clean (111) facet of Cu, reaction [CHO2]* + HfCp(NMe2)3 → NMe2* + [CHO2]Hf(C5H5)(NMe2)2* (HfCp(NMe2)3 = (cyclopentadienyl)tris(dimethylamido)hafnium) at a full inhibitor layer of HCOOH (bound by HCOOH → CHO2* + ½ H2; 6.7 per nm²), less one molecule per cell,, 1.48 nm² cell by r2SCAN+rVV10 (remark: an unconfirmed saddle) -> Bader charge of the reacting Cu atom at the transition state 0.22 e, Bader charge of the reacting O atom at the transition state -1.29 e, Bader charge of the reacting Hf atom at the transition state 2.40 e, Bader charge of the reacting N atom at the transition state -1.09 e